Simulation summary

crystal & space group & system & method & result & experiment \\
\hline
LiPO2F2 & P42mc & start: r²SCAN & G0W0@r²SCAN & minimum direct gap from r²SCAN-based G₀W₀ 10.93 eV; minimum direct gap minus fundamental gap from G0W0 on top of r2SCAN 0.00 eV & - \\
alpha-PbO2-type O2Sn & - & - & PBE & formation energy from the elements -1.59 eV per atom & O2Sn (P42/mnm): formation enthalpy -577.6 kJ/mol (298 K) \\